In4Pd5Hf [P4/mmm], (110) slab, 9.4 Å thick film / r2SCAN+D3(BJ)-ATM+SOC / E_vac − EF: 4.41 eV
NiCo3 [I4/mmm], (100) slab, 3.5 Å thick film / HSE06 (remark: doubtful) / E_vac − EF: 4.24 eV
NbNi3, (001) film, about 14 Å thick, with Ta for the outermost Nb / r2SCAN / E_vac − EF: 4.42 eV
Ni4SrP2, (001) surface slab, slab thickness of about 9 Å, surface indexed in the ordered cell / N12 / E_vac − EF: 3.26 eV
HgCa, (110) surface slab, with a thickness of about 10 Å / PBEsol / E_vac − EF: 3.28 eV
Ti8C3N2 [C2/m], (110) slab, 10.2 Å thick film / PBEsol / E_vac − EF: 3.33 eV
Nb6Ru7 [R-3m], (10-11) surface, 13.1 Å film / r2SCAN+SOC / E_vac − EF: 4.06 eV
GaNi2Y2 [Immm], (100) slab, 6.2 Å thick film / r2SCAN / E_vac − EF: 3.42 eV
CuV5 [Cmmm], (010) slab, 18.0 Å thick film / r2SCAN+rVV10 / E_vac − EF: 4.91 eV
ZnSr2Ba2, (001) surface slab, slab thickness of about 13 Å, indexed in the ordered cell, Sr atoms nearest the surface replaced with La / PBEsol / E_vac − EF: 2.80 eV
Rb2NaMnF6, (100) film, about 12 Å thick, with Br for the outermost F / PBEsol / E_vac − EF: 4.80 eV
Pd2Sc3 [P4/mbm], (100) slab, 3.6 Å thick film / LDA / E_vac − EF: 3.71 eV
MgCu4P2, (001) film, about 9 Å thick (on the ordered crystal's own axes), with Cd for the outermost Mg / r2SCAN / E_vac − EF: 4.73 eV
EuFe2P2 [I4/mmm], (101) surface, 10.6 Å film / r2SCAN / E_vac − EF: 4.53 eV
MgBa, (101) surface slab, ca. 12 Å thick, outermost barium exchanged for lanthanum / PBEsol / E_vac − EF: 3.27 eV
AlInScY [F-43m], (110) slab, 12.5 Å thick film / PBEsol / E_vac − EF: 3.71 eV
InAgPd2Sc4 [R-3m], (10-10) slab, 5.5 Å thick film / HSE06 / E_vac − EF: 3.45 eV
Nb6WRh [I4/mmm], (100) surface, 6.8 Å film / HSE06 / E_vac − EF: 4.45 eV
GaAgSc, (100) surface slab, thickness ≈ 9 Å, indexed as {11-20} in the underlying hexagonal cell, Au substituted for the outermost Ag / r2SCAN / E_vac − EF: 4.50 eV
Ir2YO6, (11-20) surface slab, slab thickness of about 10 Å, surface indexed in the ordered cell / LDA (remark: not the ground state) / E_vac − EF: 5.83 eV
PdPtSc2, (110) surface slab, ca. 9 Å thick, outermost palladium exchanged for lithium / LDA / E_vac − EF: 3.78 eV
TlHg [Pm-3m], (110) slab, 10.6 Å thick film / SG4 (remark: doubtful) / E_vac − EF: 3.68 eV
ZnTi5Sb2 [I4/mcm], (100) slab, 10.4 Å thick film / r2SCAN+SOC / E_vac − EF: 4.24 eV
MoW2Ta2 [R-3m], (10-11) slab, 11.3 Å thick film / OFR2 / E_vac − EF: 3.82 eV
In5ZnMg4 [P4/mmm], (110) slab, 8.9 Å thick film / HSE06 / E_vac − EF: 4.01 eV
Pt2Mo [Immm], (100) slab, 8.2 Å thick film / HSE06 / E_vac − EF: 4.93 eV
Au2BaSi [I4_1/amd], (110) slab, 9.4 Å thick film / MS-B86bl / E_vac − EF: 2.94 eV
WV9 [P2_1/m], (010) slab, 4.2 Å thick film / HSE06 / E_vac − EF: 4.77 eV
MnIr5 [Cmmm], (010) surface, 22.7 Å film / rMS-RPBEl / E_vac − EF: 5.23 eV
Mg4AlSn [P4/mmm], (101) surface, 11.6 Å film / PBEsol / E_vac − EF: 3.71 eV
In2CuAu8 [Immm], (001) slab, 11.8 Å thick film / HISS / E_vac − EF: 4.51 eV
Ta2Cr2C3 [C2/m], (001) slab, 9.7 Å thick film / BEEF-vdW / E_vac − EF: 4.46 eV